Simulation summary

| Formula | Symmetry | Theory | E_form [eV atom⁻¹] | expt. |
|---|---|---|---|---|
| Rb2Cu2TiSe4 | P4_2/nnm | r2SCAN+rVV10 | -1.12 | - |
| LuRh2Sn | I4/mmm | DFT-r2SCAN | -0.88 | - |
| MgGaBi3Te | P-3m1 | rev-vdW-DF2 | -0.19 | - |
| PbZrO3 | R3c | r2SCAN+rVV10 | -2.76 | - |
| K2O | P4/nmm | DFT-r2SCAN | -1.10 | K2O (cubic, Fm-3m): formation enthalpy = -363 kJ/mol |
| PdCu2H2 | P-3m1 | DFT-r2SCAN | 0.09 | - |
| YAgSb2 | P4/nmm | DFT-r2SCAN | -0.70 | - |
| BaBeGeO4 | I-4 | DFT-r2SCAN | -2.63 | - |
| ThBeC | P6_3/mmc | r2SCAN+rVV10 | -0.28 | - |
| dolomite-type BaTi(BO3)2 | - | DFT-r2SCAN | -3.05 | - |
| Cs2K2Ta4S11 | C2 | DFT-r2SCAN | -1.37 | - |
| Na2TiTeO6 | R3 | DFT-r2SCAN | -2.13 | - |